Simulation summary

Compound; Space group; Theory; Average distance from the Ta site to its 12 nearest neighbors [angstrom]
Ta2IrAl5; C2/m; r2SCAN; 2.814